First-principles data

PdPtSe4 (P2/m) was studied in r2SCAN+rVV10, where its average Pd Bader charge equals 0.28 e, its average Pt Bader charge equals 0.15 e and its average Se Bader charge equals -0.11 e.
Within r2SCAN, VPd₆Te (vanadium palladium telluride) (P4/mmm, tetragonal) is found to have an average V Bader charge of 1.29 e, an average Pd Bader charge of -0.26 e and an average Te Bader charge of 0.25 e.
Zn₄FeSe₅ (zinc iron selenide) (Cm, monoclinic) was studied in r2SCAN, where its average Zn Bader charge equals 0.83 e, its average Fe Bader charge equals 0.97 e and its average Se Bader charge equals -0.86 e.
SrInNbO₅ (strontium indium niobium oxide) (C2/c, monoclinic) was studied in r2SCAN, where its average Sr Bader charge equals 1.67 e, its average In Bader charge equals 1.88 e, its average Nb Bader charge equals 2.92 e and its average O Bader charge equals -1.29 e.
La5Sn2Bi2 (Cmce) was studied in r2SCAN+rVV10, where its average La Bader charge equals 1.33 e, its average Sn Bader charge equals -1.69 e and its average Bi Bader charge equals -1.64 e.
Within r2SCAN+U, RbPu₂F₇ (rubidium plutonium fluoride) (Cmmm, orthorhombic) is found to have an average Rb Bader charge of 0.94 e, an average Pu Bader charge of 2.34 e and an average F Bader charge of -0.80 e.
HfNiZn₂ intermetallic (Cmcm, orthorhombic) was studied in r2SCAN, where its average Hf Bader charge equals 1.56 e, its average Ni Bader charge equals -1.00 e and its average Zn Bader charge equals -0.28 e.
CaPdCl₆ (calcium palladium chloride) (P3̄1c, trigonal) was studied in r2SCAN+rVV10, where its average Ca Bader charge equals 1.59 e, its average Pd Bader charge equals 1.04 e and its average Cl Bader charge equals -0.44 e.
Within r2SCAN, Y₂Mn₃RuGe₄ (yttrium manganese ruthenium germanide) (P4̄m2, tetragonal) is found to have an average Y Bader charge of 1.71 e, an average Mn Bader charge of 0.44 e, an average Ru Bader charge of -0.78 e and an average Ge Bader charge of -0.99 e.
ZrNbMo₁₄ intermetallic (Cmmm, orthorhombic) was studied in r2SCAN, where its average Zr Bader charge equals 1.18 e, its average Nb Bader charge equals 0.61 e and its average Mo Bader charge equals -0.13 e.
Ba₂Pd₄PtBi₃ intermetallic (P4̄m2, tetragonal) was studied in r2SCAN+rVV10, where its average Ba Bader charge equals 1.29 e, its average Pd Bader charge equals -0.51 e, its average Pt Bader charge equals -0.70 e and its average Bi Bader charge equals 0.06 e.
Y₂FeIn₈ intermetallic (P4/mmm, tetragonal) was studied in r2SCAN, where its average Y Bader charge equals 1.47 e, its average Fe Bader charge equals -0.10 e and its average In Bader charge equals -0.35 e.
Y4Ag2AuAl (R-3m) was studied in r2SCAN, where its average Y Bader charge equals 1.59 e, its average Ag Bader charge equals -1.44 e, its average Au Bader charge equals -2.12 e and its average Al Bader charge equals -1.36 e.
Within r2SCAN, Sc₆IrPt₅ intermetallic (Cmmm, orthorhombic) is found to have an average Sc Bader charge of 1.68 e, an average Ir Bader charge of -1.75 e and an average Pt Bader charge of -1.66 e.
Ra2NiBr6 (P21/c) was studied in r2SCAN+U+rVV10, where its average Ra Bader charge equals 1.62 e, its average Ni Bader charge equals 1.00 e and its average Br Bader charge equals -0.71 e.
Within r2SCAN, Ca3IrGa3 (C2/m) is found to have an average Ca Bader charge of 1.35 e, an average Ir Bader charge of -1.61 e and an average Ga Bader charge of -0.81 e.
ytterbium tetraboride (P4/mbm, tetragonal) was studied in r2SCAN, where its average Yb Bader charge equals 1.58 e and its average B Bader charge equals -0.39 e.
Within r2SCAN, GaS₉SbTb₄ (Aea2, orthorhombic) is found to have an average Tb Bader charge of 1.97 e, an average Ga Bader charge of 1.34 e, an average Sb Bader charge of 1.23 e and an average S Bader charge of -1.16 e.
Mg₄Pd₂Ag intermetallic (R3̄m, rhombohedral) was studied in r2SCAN, where its average Mg Bader charge equals 1.51 e, its average Pd Bader charge equals -2.46 e and its average Ag Bader charge equals -1.11 e.
CaPd2Zn9 (P6/mmm) was studied in r2SCAN, where its average Ca Bader charge equals 1.26 e, its average Pd Bader charge equals -0.69 e and its average Zn Bader charge equals 0.01 e.
BaZnBiF (P4/nmm) was studied in r2SCAN+rVV10, where its average Ba Bader charge equals 1.53 e, its average Zn Bader charge equals 0.29 e, its average Bi Bader charge equals -0.95 e and its average F Bader charge equals -0.87 e.
Y6BiSb2Te3 (C2/m) was studied in r2SCAN+rVV10, where its average Y Bader charge equals 1.69 e, its average Bi Bader charge equals -1.77 e, its average Sb Bader charge equals -1.90 e and its average Te Bader charge equals -1.52 e.
AsS2 (P-1) was studied in r2SCAN+rVV10, where its average As Bader charge equals 0.91 e and its average S Bader charge equals -0.46 e.
Within r2SCAN, Zr₄IrPt intermetallic (P4/mcc, tetragonal) is found to have an average Zr Bader charge of 1.05 e, an average Ir Bader charge of -2.25 e and an average Pt Bader charge of -1.96 e.